{"formula": "reaction Ru(C2H5)Cp(CO)2* → Ru(C2H5)Cp(CO)* + CO* on Ru(0001)", "xc": "harmonic transition-state theory on RPBE//rev-vdW-DF2", "lg(k_fwd/s⁻¹) at 200 °C": 13.0, "lg(k_fwd/s⁻¹) at 300 °C": 13.1, "lg(k_fwd/s⁻¹) at 400 °C": 13.1, "lg(k_rev/s⁻¹) at 300 °C, site-normalised, unit coverages": 5.3, "log₁₀ of the surface reaction probability per collision from the gas phase at 300 °C": -3.6}
{"formula": "the reaction AlH(acac)* → Al(acac)* + H* on Al/Ni-terminated NiAl(110)", "case": "acac: acetylacetonate", "xc": "harmonic transition-state theory on optB88-vdW//rev-vdW-DF2", "remark": "the same calculation in rev-vdW-DF2 missed its lab check on barriers", "lg(k_fwd/s⁻¹) at 200 °C": 11.8, "lg(k_fwd/s⁻¹) at 300 °C": 12.1, "lg(k_fwd/s⁻¹) at 400 °C": 12.3, "lg(k_rev/s⁻¹) at 300 °C, site-normalised, unit coverages": 11.6}
{"formula": "the reaction CH3C* + O* → CH2C* + OH* on Mo(111)", "xc": "harmonic transition-state theory on rev-vdW-DF2", "remark": "this method missed its lab check on barriers", "log10 of the site-normalized forward rate constant in s⁻¹ at unit coverages, 200 °C": 3.8, "log10 of the site-normalized forward rate constant in s⁻¹ at unit coverages, 300 °C": 5.3, "log10 of the site-normalized forward rate constant in s⁻¹ at unit coverages, 400 °C": 6.4, "lg(k_rev/s⁻¹) at 300 °C, site-normalised, unit coverages": 7.9}
{"formula": "HCHO* → HCO* + H* on Ir(111) at a MeCp precoverage of 1.9 nm⁻²", "case": "slab area 1.61 × 10⁻¹⁴ cm² per cell", "xc": "harmonic transition-state theory on rev-vdW-DF2", "remark": "this method missed its lab check on clean surfaces' barriers; the saddle is mainly another motion than the bond's breaking", "lg(k_fwd/s⁻¹) at 200 °C": 11.7, "lg(k_fwd/s⁻¹) at 300 °C": 11.9, "lg(k_fwd/s⁻¹) at 400 °C": 12.0, "lg(k_rev/s⁻¹) at 300 °C, site-normalised, unit coverages": 5.9}